At the DFT (PBEsol) level, Ba₂SrCaP₂O in Immm shows a bulk modulus of 53 GPa.
At the DFT (PBEsol) level, Ti₂CO in P4/mmm shows a bulk modulus of 261 GPa.